Calculated properties

Calculations on a free-standing (011) film of 8 cation layers cut from monoclinic (P21/c) HfO2 (with 1 × (O replaced by 2 Cl) on each face per 37 Å² cell) with one-shot HSE06 on r2SCAN+rVV10 orbitals and geometries (remark: not checked against measurements; the k-mesh can miss a band edge) yield an ionisation energy (mean of both faces) of 9.26 eV, an electron affinity (mean of both faces) of 3.62 eV and a theoretical band gap (counting any surface states) of 5.6 eV.
With r2SCAN+rVV10, we obtain for a free-standing (100) film of 6 cation layers cut from β (C2/m) Ga2O3 (indexed on a 12.2 × 3.0 × 5.8 Å cell, 2×1 cell, with 2 × (O replaced by NH) on each face per 35 Å² cell) (remark: the same calculation in HSE06 missed its lab check; sensitive to the arrangement of H; the k-mesh can miss a band edge) an ionisation energy (from the bulk band edge, mean of both faces) of 5.83 eV.
With HSE06 on r2SCAN+rVV10 geometries, we obtain for a free-standing (001) slab of tetragonal (P42/nmc) Hf<sub>0.5</sub>Zr<sub>0.5</sub>O<sub>2</sub> with 8 cation layers (indexed on a 3.6 × 3.6 × 5.2 Å cell, Hf and Zr in alternate planes, in-plane lattice relaxed, with areas as cut, bare) (remark: not checked against measurements; the film left that phase as it relaxed, and what it became depends on the search; the k-mesh can miss a band edge) an ionisation energy (mean of both faces) of 9.09 eV, an electron affinity (mean of both faces) of 3.54 eV and a theoretical band gap (counting any surface states) of 5.6 eV.
Calculations on free-standing SnO<sub>2</sub> in the rutile structure (P42/mnm, (100) slab, thickness = 6 cation layers) (2×1 cell, with 2 NH3 taken up on each face per 30 Å² cell) with one-shot HSE06 on r2SCAN+rVV10 orbitals and geometries (remark: this method missed its lab check; sensitive to the arrangement of H; the k-mesh can miss a band edge) yield an ionisation energy (from the bulk band edge, mean of both faces) of 5.72 eV.
Calculations on a free-standing (11-20) film of 8 cation layers cut from wurtzite (P63mc) GaN (bare) with one-shot HSE06 on r2SCAN+rVV10 orbitals and geometries (remark: this method missed its lab check; the k-mesh can miss a band edge) yield an ionisation energy (from the bulk band edge, mean of both faces) of 6.66 eV.
Calculations on a slab model of the orthorhombic Pca21 Hf<sub>0.5</sub>Zr<sub>0.5</sub>O<sub>2</sub> (001) surface (free-standing, 6 cation layers) (polar axis c, Hf and Zr in alternate planes, 1×2 cell, with 2 × (OH⁻ added on the positive face and H⁺ added on the negative face), doped with 1 Ge for Hf per 53 Å² cell, dopants in the outermost cation layer at the polarization's negative face) with one-shot HSE06 on r2SCAN+rVV10 orbitals and geometries (remark: not checked against measurements; includes a lasting rearrangement of the host; sensitive to the arrangement of H; the k-mesh can miss a band edge) yield an ionisation energy (polarization's positive face) of 7.56 eV, an ionisation energy (polarization's negative face) of 7.88 eV, an electron affinity (polarization's positive face) of 2.19 eV, an electron affinity (polarization's negative face) of 2.52 eV and a theoretical band gap (counting any surface states) of 5.4 eV.
Calculations on a free-standing (100) film of 6 cation layers cut from monoclinic (P21/c) ZrO2 (with 1 × (3 O replaced by 2 N) on each face per 28 Å² cell) with HSE06 on r2SCAN+rVV10 geometries (remark: not checked against measurements; the k-mesh can miss a band edge) yield an ionisation energy (mean of both faces) of 6.12 eV, an electron affinity (mean of both faces) of 2.29 eV and a theoretical band gap (counting any surface states) of 3.8 eV.
With r2SCAN+rVV10, we obtain for free-standing TiO<sub>2</sub> in the rutile structure (P42/mnm, (001) slab, thickness = 12 cation layers) (bare) (remark: the same calculation in HSE06 missed its lab check; the k-mesh can miss a band edge) an ionisation energy (from the bulk band edge, mean of both faces) of 5.96 eV.